Simulation summary

Formula & System & Method & Remark & Energy of segregation from the centre of the film (negative if exothermic) [eV per Al] \\
\hline
free-standing HfO2 slab (parent phase: monoclinic P21/c, orientation: (-111), cation layers: 6) & with 2 H2O taken up on each face, doped with 1 Al for Hf and 1 interstitial H per 44 Å² cell, dopants in the second cation layer & one-shot HSE06 on r²SCAN+rVV10 orbitals and geometries & the same calculation in r2SCAN+rVV10 missed its lab check & -0.082 \\
free-standing ZrO2 slab (parent phase: monoclinic P21/c, orientation: (001), cation layers: 6) & 2×1 lateral cell (54 Å²), no adsorbates, 2 substitutional Al at Zr sites and 1 V_O, dopants in the subsurface cation layer & one-shot HSE06 on r²SCAN+rVV10 orbitals and geometries & the same calculation in r2SCAN+rVV10 missed its lab check; the doped film is only metastable with the dopants in the middle & -0.324 \\